First-principles data

bare a-HfO$_2$, ligand transfer O* + BF3 → O-BF2* + F*, which hands F to a top Hf atom (originally bonded to 5 O), cell area 1.19 nm² by RPBE//r2SCAN+rVV10 (remark: not checked against measurements; one patch of a glass that a learned potential made) -> reaction energy with the separated reactants as the zero of energy -1.78 eV, reaction energy from the separated reactants to the product, at the best site found -2.01 eV